A nanosheet of SnSeTe was studied in PBE+D3(BJ), where its cell parameter a equals 3.935 Å, its average nearest-neighbour interatomic distance equals 2.818 Å and its height difference Δz between the highest and lowest atoms equals 3.427 Å. A nanosheet of CrPCl (180°-twisted bilayer, P-on-P stacking) was studied in rev-vdW-DF2, where its cell parameter a equals 3.467 Å, its average nearest-neighbour interatomic distance equals 2.353 Å, its height difference Δz between the highest and lowest atoms equals 8.345 Å and its center-to-center interlayer distance equals 5.737 Å. A sheet of MnBi2Te4 (two layers, parallel, Te over a deeper Te) was studied in PBE+D3(BJ), where its cell parameter a equals 4.261 Å, its average nearest-neighbour interatomic distance equals 2.965 Å, its height difference Δz between the highest and lowest atoms equals 24.28 Å and its center-to-center interlayer distance equals 13.47 Å. Within rev-vdW-DF2, a nanosheet of GeBiSbS4 (bilayer, parallel stacking, S over Ge) is found to have a cell parameter a of 3.896 Å, an average nearest-neighbour interatomic distance of 2.678 Å, a height difference Δz between the highest and lowest atoms of 23.09 Å and a center-to-center interlayer distance of 13.01 Å. rhombohedral AlLaO3 was studied in GGA-PBEsol, where its cell parameter a equals 5.353 Å, its cell parameter along the c axis equals 13.04 Å, its volumetric mass density equals 6.583 g/cm3, its average nearest-neighbour interatomic distance equals 2.016 Å and its average distance from La to its 12 nearest neighbors equals 2.675 Å. As measured, it has a = 3.778 Å (perovskite, pseudocubic one-formula cell) and a density of 6.51 g/cm³ (rhombohedral perovskite). A sheet of TiS2 (two layers, parallel, S over S) was studied in PBE+D3(BJ), where its cell parameter a equals 3.363 Å, its average nearest-neighbour interatomic distance equals 2.411 Å, its height difference Δz between the highest and lowest atoms equals 9.003 Å and its center-to-center interlayer distance equals 6.135 Å. A nanosheet of WSSe (two monolayers stacked with a 180° twist, selenium above sulfur) was studied in PBE+D3(BJ), where its cell parameter a equals 3.217 Å, its average nearest-neighbour interatomic distance equals 2.454 Å, its height difference Δz between the highest and lowest atoms equals 10.07 Å and its center-to-center interlayer distance equals 6.806 Å. Within GGA-PBE, wurtzite AlP is found to have a cell parameter a of 3.886 Å, a cell parameter along the c axis of 6.379 Å, a volumetric mass density of 2.307 g/cm3, an average nearest-neighbour interatomic distance of 2.382 Å and an average distance from Al to its 4 nearest neighbors of 2.384 Å. When AlP (cubic, F-43m) is measured, the density is 2.4 g/cm³ (300 K). Within GGA-PBE, TaNb3N4 (Pmm2) is found to have a cell parameter a of 2.980 Å, a b of 5.580 Å, a cell parameter along the c axis of 5.161 Å, a volumetric mass density of 9.979 g/cm3, an average nearest-neighbour interatomic distance of 2.209 Å and an average distance from N to its 6 nearest neighbors of 2.215 Å. Within rev-vdW-DF2, a nanosheet of Bi2PbTe4 is found to have a cell parameter a of 4.439 Å, an average nearest-neighbour interatomic distance of 3.142 Å and a height difference Δz between the highest and lowest atoms of 11.42 Å. Within GGA-PBEsol, tetragonal Zn2SSe (P-4m2) is found to have a cell parameter a of 3.884 Å, a cell parameter along the c axis of 5.490 Å, a volumetric mass density of 4.847 g/cm3, an average nearest-neighbour interatomic distance of 2.358 Å and an average distance from Se to its 4 nearest neighbors of 2.421 Å. A nanosheet of Ge2SbScSe5 (bilayer, parallel stacking, Se over Sb) was studied in rev-vdW-DF2, where its cell parameter a equals 3.966 Å, its average nearest-neighbour interatomic distance equals 2.759 Å, its height difference Δz between the highest and lowest atoms equals 29.28 Å and its center-to-center interlayer distance equals 16.16 Å.